Calculated properties

[r²SCANh] Sr4GeTe2 in I-42d: V/N = 35 Å^3/atom
[r²SCAN+U] MgNb7V7AsO32 in P1: V/N = 11 Å^3/atom